| crystal | symmetry | method | result |
|---|---|---|---|
| Y3Mg3Pt2Ga | P-62m | r2SCAN | bulk modulus 76 GPa |
| HgIn4Se3 | Pmn2_1 | r2SCAN+rVV10 | band centre from the Fermi level (filled shells, Se 4p) -3.47 eV |
| SrCa2Cu2 | Cmc2_1 | r2SCAN+rVV10 | states at the Fermi level 0.62 per eV per atom |
| Pb4Zr2Sb2O13 | Imm2 | r2SCAN | electron mass (along b) 0.34 m_e; electron mass (along c) 0.39 m_e; electron mass (along a) 0.43 m_e |